Computed values

The (10-14) surface of Sc8Ti9InB36 in R-3m, No. 166 was studied in DFT-r2SCAN, where its specific surface energy equals 2.91 J m⁻².
Within DFT-r2SCAN, the (221) surface of Hf2Be2In in P4/mbm, No. 127 is found to have a specific surface energy of 2.22 J m⁻².
Within DFT-r2SCAN, the (11-21) surface of ScAgGe in P-62m is found to have a specific surface energy of 1.25 J m⁻².
Within DFT-r2SCAN, the (011) surface of MoPt in Pmma, No. 51 is found to have a specific surface energy of 2.61 J m⁻².
The (001) surface of In2SbSe in P4/mmm, No. 123 was studied in DFT-PBEsol, where its specific surface energy equals 0.36 J m⁻².
The (230) surface of wurtzite-stannite Cu2HgGeS4 was studied in DFT-r2SCAN, where its specific surface energy equals 0.35 J m⁻².
Within DFT-r2SCAN, the (131) surface of Mn2CoB2 in Cmmm, No. 65 is found to have a specific surface energy of 2.71 J m⁻².
Within DFT-r2SCAN, the (021) surface of YCo3 in Cmcm, No. 63 is found to have a specific surface energy of 1.77 J m⁻².